Calculated properties

In3Ga3N4As2 (Cm, no. 8) by PET-OMat-S (machine-learned potential) -> heat of formation 0.01 eV/atom
Hf3CN (R-3, no. 148) by WC (remark: doubtful: it includes the strain energy of another functional's geometry) -> heat of formation -1.12 eV/atom